First-principles data

1. cubic Ca3PbF8 (Pm-3m, no. 221): DFT-HSE06 formation energy -3.6 eV/atom
2. orthorhombic NbMoOsPt (Pmm2, no. 25): DFT (LDA) formation energy -0.3 eV/atom
3. trigonal LiMg2Pt3Sb3 (P3m1, no. 156): DFT-r2SCAN formation energy -0.7 eV/atom
4. monoclinic iodine(I) chloride (P21/c, no. 14): HSE06+D3 formation energy -0.2 eV/atom [experiment: formation enthalpy = -8.4 kcal/mol, or -0.182 eV/atom (298 K)]
5. monoclinic TiSnO4 (Pc, no. 7): DFT-r2SCAN formation energy -2.6 eV/atom
6. Sc2MoTc3 (P63/mmc): DFT-r2SCAN formation energy -0.3 eV/atom
7. Ti4Hg2ON (P-3m1): DFT-r2SCAN formation energy -1.3 eV/atom
8. rhombohedral Na3PO3S (R3c, no. 161): r2SCAN+rVV10 formation energy -2.1 eV/atom
9. tetragonal Cd2SnSe4 (I-4, no. 82): DFT-HSE06 formation energy -0.6 eV/atom
10. K2TeO3 (P-3): DFT-r2SCAN formation energy -1.6 eV/atom
11. hexagonal aluminium diboride (P6/mmm, no. 191): DFT-r2SCAN formation energy 0.0 eV/atom [experiment: formation enthalpy = -16 kcal/mol (298 K)]
12. orthorhombic SrCaZnO3 (Cmcm, no. 63): DFT-r2SCAN formation energy -2.5 eV/atom
13. trigonal YThCCl2 (P3m1, no. 156): r2SCAN+rVV10 formation energy -1.7 eV/atom
14. rhombohedral Nb5B8Cl2 (R-3m, no. 166): DFT-r2SCAN formation energy -0.9 eV/atom
15. orthorhombic dilithium metasilicate (Cmc21, no. 36): DFT-HSE06 formation energy -2.6 eV/atom [experiment: formation enthalpy = -1649.5 kJ/mol, or -2.8493 eV/atom (single crystal, 298.15 K)]
16. tetragonal LuCu2Be2 (I4/mmm, no. 139): DFT-PBEsol formation energy -0.1 eV/atom